First-principles data

At the r²SCAN with half a core hole level, an O atom (neighbours Ga at 1.81 Å (which has 4 O), In at 2.09 Å (5 O), In at 2.13 Å (6 O)) in amorphous In-Ga oxide (In:Ga = 3:1) (defect-free, quenched sample 5, 1 eV broadening, energy scale calibrated to ZnO's measured peak) (remark: such values missed their lab check; a learned potential made the glass) shows an onset of the O K-edge absorption (where the cross-section reaches 0.25 Mb) of 532.15 eV, a centroid of the O K-edge absorption (over 528 to 548 eV) of 538.76 eV, a peak energy of the O K-edge absorption (1st of 2 peaks) of 535.0 eV and a peak energy of the O K-edge absorption (2nd of 2 peaks) of 538.0 eV. At the ωB97M-V/C-PCM//B3LYP-D4 level, the aqueous oxidation of the Si-Si bond of SiH(OSiH3)(SiH3)-SiH3 (a cluster model of silicon's native oxide) by ClO⁻ (concerted oxidation with 3 additional explicit waters, etchant concentration 1 mol L⁻¹) (remark: this method missed its lab check; the change with temperature is unreliable; only the oxidant's O transfer was searched, and its Cl transfer may be much faster) shows a log10 of the Eyring rate per bond in s⁻¹ (80 °C, 1 mol/L of etchant) of 5.2. According to HSE06 + one-dimensional multiphonon theory, P_{N} in aluminium nitride (AlN) (total magnetization (μB): 1 for q = +1, 0 for q = 0) (remark: from an extrapolated curve; near or past the s-wave limit, so it only shows fast capture; depends on where the coupling is taken; such values missed their lab check badly, and real capture can be far faster) has a direct multiphonon capture cross-section at 300 K (hole capture at charge 0) of 2.3e-14 cm², a direct multiphonon capture cross-section at 150 K (hole capture at charge 0) of 3.1e-14 cm², a direct multiphonon capture cross-section at 450 K (hole capture at charge 0) of 2e-14 cm², a direct multiphonon capture coefficient at 300 K (hole capture at charge 0) of 2.2e-07 cm³/s and an activation energy of the capture cross-section near 300 K (hole capture at charge 0) of -0.01 eV. According to HISS, a regular Si-N bond near the interface of Si2N2O on Si(001) (2.2 Å into the amorphous Si2N2O from interface 1, total charge 0, reaction: Si-N + H2 → Si-H + H-N) (remark: one path at one site in one model; the top is that of the reactants' approach, before the bond breaks; not checked against measurements) has a forward barrier of 0.90 eV and a reverse barrier of 1.93 eV. According to HSE06 ΔSCF on r²SCAN+rVV10 geometries, a C atom (in C5H7O2; bonded to O and 2 C; one of 2 alike) of reacted acetylacetone (enol) (split into C5H7O2 (on Zr) and H (on O)) on ZrO2(-111) (monoclinic, hydroxylated, bridging OH at 4.5 nm⁻²) (adsorbate coverage of 0.75 per nm²) (remark: not checked against measurements; other products may be lower; less sure, as electrons probably drifted into a level that the hole pulls down) has a core-level C 1s binding-energy shift (relative to C bonded to O and 2 C in gaseous Hacac, C-O 1.25 Å, C-C 1.43 to 1.50 Å) of -1.09 eV. According to r²SCAN+rVV10, the ligand transfer F* + Sn(acac)2 → acac* + SnF(acac), which hands acac to the added Hf atom (originally bonded to 6 F) on (100) surface of HfF4 with one extra HfF4 unit (surface unit cell of 1.52 nm²) (remark: this method missed its lab check on barriers; a lower path may exist; a more strongly bound state lies off this path) has an overall barrier (largest rise from any state to a later one, desorption included) of 1.48 eV. At the DFT-r2SCAN level, an O atom (bonded to 1 In and 3 Zn; 2.77 Å from the defect) at interstitial H (charge +1; as a hydroxyl; nearest metals In at 2.6 Å, In at 2.6 Å, In at 2.7 Å, Zn at 2.8 Å and Zn at 2.9 Å) in non-crystalline In-Zn oxide of metal composition In:Zn = 2:1 (remark: such values missed their lab check; a learned potential made the glass) shows a quadrupole coupling C_Q of ¹⁷O of 2.28 MHz and a field-gradient asymmetry η of 0.43. At the LAK on r²SCAN geometries level, a Ga atom (bonded to 6 O; 3.70 Å from the defect) at interstitial H (charge -1; as H on metal; nearest metals Ga at 1.6 Å, Ga at 2.8 Å, Ga at 2.9 Å, Ga at 3.0 Å and Ga at 3.2 Å) in am-Ga2O3 (remark: such values missed their lab check; a learned potential made the glass; usually not the lowest form at this charge) shows a quadrupole coupling C_Q of ⁷¹Ga of -19.8 MHz.